Cs₃K₂AgSb₂ (R3̄m, no. 166) by HSE06 => calculated smallest valence-to-conduction band gap at the same k-point 1.868 eV
TiGe3O8 (P-4m2) by PBEsol (remark: doubtful: the cell and its end members may not have kept one structure) => energy of mixing ΔE_mix (reference states: TiO₂ and GeO₂, both in space group Fd3̄m) -27.76 meV atom⁻¹